beta-SiC, iridium-on-silicon substitution (Ir_Si), 3C polytype, charge 0, spin 1/2, about Cs symmetry, nucleus: Si with 4 C at 1.88 to 1.91 Å, 3.1 Å from the atom with the most spin by PBEsol on HSE06 geometries (remark: probably depends on the cell's size; the isotropic part lacks core polarization) => ²⁹Si Fermi contact term -2.68 MHz, anisotropic ²⁹Si hyperfine constant b (A∥ = a + 2b) -0.52 MHz